exit-channel complex of the gas-phase WOF4 + Al(CH3)2Cl → WOClF3 + Al(CH3)2F ligand exchange, spin singlet
functional: ωB97X-V
length of the additional F-Al bond between the two reactants: 1.90 Å
order of the additional fluorine-aluminum bond between the two reacting species from Mayer analysis: 0.46
Hirshfeld fragment charge (first reactant): -0.09 e